r²SCAN predicts that HoAl (Pbcm) has a L* of 79, an a* value of 1, a yellowness (b*) of 4 and a CIELAB chroma C* of 4.

r2SCAN+rVV10 gives triclinic CaC2O4·3H2O (P-1, #2) a density of states effective mass of holes of 18 mₑ, an effective density of states for holes at T = 300 K of 2e+21 cm⁻³ and an energy offset between the first and second valence bands of 0.11 eV.

r²SCAN gives trigonal ZrTaAlC (P-3m1, #164) an unsigned quadrupole coupling constant (QCC) of Ta of 102 MHz, a highest nuclear quadrupole resonance frequency of tantalum of 21.9 MHz, a principal EFG component V_zz at the Al site of -4.63 ×10²¹ V/m², a quadrupole asymmetry parameter for aluminum of 0.00, an unsigned quadrupole coupling constant (QCC) of Al of 16.4 MHz and a highest nuclear quadrupole resonance frequency of aluminum of 4.92 MHz.

r2SCAN+rVV10 predicts that triclinic AuP10 (P-1, #2) has a closest P–P contact distance of 2.15 Å and a NN Au–P separation of 2.37 Å.

r2SCAN+rVV10 gives monoclinic K3PaPu2Te6 (C2/m, #12) a μ_Pa of 1.19 Bohr magnetons and a μ_Pu of 5.23 Bohr magnetons.

r2SCAN+rVV10 predicts that Tl3AgU2Se6 (C2/m) has a theoretical VBM–CBM gap of 0.00 eV.

r²SCAN predicts that tetragonal La3Mg2Zn (P4/mmm, #123) has a ħω_p of 2.98 eV, a Fermi-surface rms average of v_F of 3.24 ×10⁵ m/s, a product of electrical resistivity ρ and carrier mean free path λ of 20.8 ×10⁻¹⁶ Ω m², a smallest intraband plasma frequency of 2.90 eV, a ħω_p (max) of 3.01 eV and a ρ_0λ along the best axis of 19.7 ×10⁻¹⁶ Ω m².

r2SCAN+U predicts that monoclinic Y2TiVO6 (P21/c, #14) has a modulus of rigidity (G) of 91.0 GPa, a tensile modulus of 235 GPa, a Poisson's ratio of 0.29, a ρ of 5.39 g/cm³, a bulk modulus of 185 GPa and an A^U of 0.17.